Simulation summary

wurtzite AlN with Zr on 6.25% of the cation sites and compensating vacancies on 2.08% of the cation sites, (0001) film at -3% biaxial strain, one quasi-random Al44Zr3N48 cell
functional: LDA
remark: the same calculation in r2SCAN+rVV10 missed its lab check
ordinary component of the high-frequency dielectric tensor, E ⊥ c: 4.72
high-frequency relative permittivity ε∞ along c: 5.02

Zn-Ta co-doped wurtzite AlN with 16.7% Zn and 8.33% Ta on the cation sites, relaxed lattice parameters and positions (zero stress), one Al36Zn8Ta4N48 SQS, no configurational averaging
functional: HSE
remark: the same calculation in r2SCAN+rVV10 missed its lab check
ordinary component of the high-frequency dielectric tensor, E ⊥ c: 4.64
high-frequency relative permittivity ε∞ along c: 4.88

wurtzite GaN with Sr on 25% of the cation sites and Sn on 25% of the cation sites, stress-free, one quasi-random Ga24Sr12Sn12N48 cell
functional: HSE
remark: the same calculation in r2SCAN+rVV10 missed its lab check
ordinary component of the high-frequency dielectric tensor, E ⊥ c: 5.88
high-frequency relative permittivity ε∞ along c: 5.99

Mg-doped wurtzite ZnO with Mg on 66.7% of cation sites, relaxed lattice parameters and positions (zero stress), one Mg32Zn16O48 SQS, no configurational averaging
functional: HSE
remark: the same calculation in r2SCAN+rVV10 missed its lab check
ordinary component of the high-frequency dielectric tensor, E ⊥ c: 3.01
high-frequency relative permittivity ε∞ along c: 3.07